Simulation summary

- Fe₃Ni₃SbAs₂ (No. 189): SevenNet-0 (machine-learned potential) (remark: not the ground state; doubtful: the cell and its end members may not have kept one structure) excess enthalpy over a mechanical mixture of P-62m FeNiAs and P-62m FeNiSb 17.91 meV atom⁻¹